Calculated properties

Crystal, Space group, System, Method, Remark, Result, expt.
Pb3ZnSe2Te2, Amm2, -, PET-OMAD-S (machine-learned potential), -, bulk modulus 38 GPa, -
ScHfZr2N, P4/mmm, -, PET-MAD-S 1.6 (machine-learned potential), -, formation energy -0.75 eV atom⁻¹, -
MnNiO2, Cmmm, -, GGA-PBEsol, -, min. optical phonon freq. at Γ (imag. as negative) -83.90 cm-1, -
RuPdZnGa, F-43m, -, MACE-MPA-0 (machine-learned potential), without LO-TO splitting, highest phonon wavenumber at q = 0 (without LO–TO splitting) 174 cm-1, -
PdGeS4, P2/m, at 4 GPa, LDA, -, min. optical phonon freq. at Γ (imag. as negative) 122.0 cm-1, -
Cd3PbSTe3, P3m1, -, r2SCAN+SOC, -, orientationally averaged effective hole mass (harmonic average) 0.330 m_0, -
In2Al3N5, I-4m2, on the lattice of In2Ga3N5, PET-OMat-S+D3(BJ) (machine-learned potential), -, min. optical phonon freq. at Γ (imag. as negative) 89.89 cm-1, -
HfAu2Cu, P4/mmm, -, HSE06, -, cell volume per atom 17.1 A^3/atom, -
Ca3Pd2, Immm, -, PET-OMAD-S (machine-learned potential), -, min. optical phonon freq. at Γ (imag. as negative) 64.64 cm-1, -
CV2, P-3m1, +1% uniaxial strain along [0001], SCAN, -, DOS near E_F (about ±0.2 eV) 0.423 states/eV per atom; average Fermi velocity 2.261 10⁵ m/s; strain energy per atom 1.082 meV per atom; uniaxial stress σ (positive in tension) 4.536 GPa, -
Pt5S3Se5Te2, P3m1, -1% biaxial strain in the (0001) plane, r2SCAN+rVV10, -, DOS near E_F (about ±0.4 eV) 0.230 states/eV per atom, -
ZnHfN2, I-42d, +0.8% biaxial strain in the (001) plane, r²SCAN, -, out-of-plane strain normal to (001) -0.976 %, -
Sc2BiSbO8, Cmmm, -, LDA, -, orientationally averaged effective hole mass (harmonic average) 1.581 m_0, -
NaSrSb, F-43m, -, r²SCAN, -, ρ 3.461 g/cm^3; ⟨d_NN⟩ 3.308 Å; unit cell dimension a 7.640 Å; mean bond length between the Sb site and its 8 nearest neighbours 3.308 Å, -
SnGeO4, I-4m2, -1.6% biaxial strain in the (001) plane, GW (G0W0@r2SCAN), -, theoretical direct band gap 4.255 eV, -
L12 VPd3, -, -, r²SCAN, not the ground state, min. optical phonon freq. at Γ (imag. as negative) 133.7 cm-1, -
rutile MgF2, -, +4.5% shear strain between [001] and [110], LDA, -, strain energy per atom 3.611 meV per atom; shear stress τ 2.461 GPa, -
ZrS2, P6_3mc, "+3% uniaxial strain along [11-20], other dimensions held", rVV10, -, min. optical phonon freq. at Γ (imag. as negative) 20.78 cm-1, -
Ca4TeSI2, P2/m, -, r²SCAN, -, cell volume per atom 30.1 A^3/atom, -
La2GeMoO8, I-4, +1.6% biaxial strain in the (001) plane, r²SCAN, -, theoretical bandgap energy 2.85 eV, -
wurtzite-kesterite Cu2ZnSiS4, -, +1.2% biaxial strain in the (100) plane, r²SCAN, -, "min. optical phonon freq. at Γ (imag. as negative) 70.15 cm-1; relative permittivity ε_r (electronic contribution, averaged over directions) 6.728; directionally averaged long-wavelength refractive index 2.594", -
Zr6Al2GaC3, C2/m, -3% biaxial strain in the (001) plane, PET-OMAD-S (machine-learned potential), -, strain energy per atom 25.62 meV per atom; average in-plane stress (tensile positive) -8.487 GPa, -
Pd2Cl5F3, Cm, -, GGA-PBEsol, doubtful: the gap is so narrow that the bands may be crossed or inverted, theoretical bandgap energy 0.13 eV, -
Li3Cu, Fm-3m, -, GGA-PBEsol, -, min. optical phonon freq. at Γ (imag. as negative) 175.5 cm-1, -
BeMgGeTe4, I-4, -, HSE06, -, min. optical phonon freq. at Γ (imag. as negative) 58.41 cm-1, -
ordered Au2ZrSe1.5S1.5, Cm, -, GGA-PBEsol, without LO-TO splitting, highest phonon wavenumber at q = 0 (without LO–TO splitting) 409 cm-1, -
La4Zn2O, I4/mmm, -, r²SCAN, -, phonon-limited in-plane resistivity ρ_ab at room temperature 50.96 μΩ·cm; phonon-limited electrical resistivity ρ_c at room temperature 57.57 μΩ·cm; λ_ep 0.261; mean free path of electrons at room temperature 6.639 nm, -
Al2AsSb, P3m1, -, GGA-PBEsol, -, min. optical phonon freq. at Γ (imag. as negative) 52.65 cm-1, -
BaO, F-43m, -, SevenNet-0 (machine-learned potential), -, formation energy -2.48 eV atom⁻¹, "BaO (cubic, Fm-3m): formation enthalpy = -548.1 kJ/mol (298 K)"
SnGeSi, P-1, -, r²SCAN, -, unit cell dimension a 4.145 Å; lattice parameter b 5.914 Å; c-axis lattice parameter 7.182 Å; ρ 4.772 g/cm^3; ⟨d_NN⟩ 2.472 Å; mean interatomic distance between tin and its 4 nearest neighbouring atoms 2.664 Å, -
ordered Hg0.25Cd0.75Se0.5Te0.5, Cmm2, -, mTASK, -, orientationally averaged effective hole mass (harmonic average) 0.243 m_0, -
BeTe, P-3m1, -, rev-vdW-DF2, -, cell volume per atom 23.4 A^3/atom, -